cesium rubidium indium oxide CsRbIn2O4 (I-4, tetragonal); PBEsol; stiffness matrix element C44: 21.23 GPa; ω_max(Γ) of the simulation cell: 647.5 cm^-1; ν (Hill average): 0.349; vL (polycrystal): 3.554 km/s; vt (polycrystal): 1.710 km/s; θD from elastic constants: 211.5 K
lanthanum yttrium oxide La2YO3 (P-3m1, trigonal); PBEsol (remark: without LO-TO splitting); ω_max(Γ): 373 cm^-1
intermetallic Ta2VCrCo2 (C2/m, monoclinic); PET-OMat-S (machine-learned potential); lowest zone-center optical phonon frequency (negative if imaginary): 89.57 cm^-1
C2 Mg1 O6 Sr1 (R-3, rhombohedral), under biaxial strain of +2% in the (0001) plane; PBEsol+D3(BJ); calculated VBM–CBM gap: 4.98 eV
C3 N1 V6 (R3, rhombohedral); LDA; electronic DOS in a window of about ±0.2 eV centered on the Fermi energy: 0.678 states/eV per atom
intermetallic MgIr2Sn2 (P-3m1, trigonal), under biaxial strain of +0.75% in the (11-20) plane; HSE06; calculated VBM–CBM gap: 0.00 eV
intermetallic La2Ag3Zn (Cm, monoclinic); HSE06; electronic DOS in a window of about ±0.2 eV centered on the Fermi energy: 0.670 states/eV per atom
K1 Na2 O3 P1 S1 (Cm, monoclinic); MGGAC; electron effective mass m*: 0.44 m_0
WMoC (P-3m1); r2SCAN; E_f: -0.05 eV atom⁻¹
intermetallic Pt2CuAl (P4/mmm, tetragonal); PBEsol; bulk modulus K: 222 GPa
rock-salt zirconium nitride, under biaxial strain of -2.4% in the (111) plane; LAK (remark: doubtful); energy difference ΔE with respect to the unstrained lattice: 19.67 meV/atom
sodium lithium lutetium sulfide NaLi2Lu3S6 (C2/m, monoclinic); PBEsol; low-frequency dielectric constant: 17.7